Computed values

Q: What does HSE06 hybrid DFT give for a B vacancy defect complexed with Si substituting for B in BN (#216) (charge -1, spin 1/2, about Cs symmetry, nucleus: Si with 4 N at 1.62 to 1.74 Å, part of the defect, 3.97 Å from the atom with the most spin)?
A: The net spin on the atom (in its Voronoi cell) is 0.004 electrons, the net p spin on the atom (in its PAW sphere) is 0.001 electrons and the net d spin on the atom (in its PAW sphere) is 0.002 electrons.

Q: What does rev-vdW-DF2 give for the band of the C-H stretch of CH3 bonded to In and Mo (the lower in wavenumber of 2 such; one mode per cell) at the reacting site after the step InMe3 → InMe2* + Me* on Mo(110) with no preadsorbed species (cell covering 1.1 square nanometres) (remark: not checked against measurements; the product may have lower forms)?
A: The infrared intensity (per cell, field normal to the surface) is 2.9 km/mol.